Computed values

| crystal | symmetry | functional | lowest zone-center optical phonon frequency (negative if imaginary) [cm^-1] |
|---|---|---|---|
| SrCaAu2Ga2 | P-3m1 | PBEsol | 56.82 |
| Li<sub>2</sub>TlSbBr<sub>6</sub> | R-3, No. 148 | r2SCAN | 30.87 |